Calculated properties

We ran LDA on a slab model of the (100) surface of CaN2 (thickness ≈ 9 Å, Ba substituted for the outermost Ca) and found that its work function Φ is 0.9 eV. When Sn2GeSi (space group Pmm2) is calculated with r2SCAN, the DOS within ~0.4 eV of EF is 0.065 states/eV per atom. When a 2D slab of TaWSe4 (space group C2/m) (1L) is calculated with PBE+D3(BJ), the DOS within ~0.2 eV of EF is 0.572 states/eV per atom. When Na3SbO4 (space group P2/c) is calculated with PBE, the effective mass of electrons is 0.38 m_0.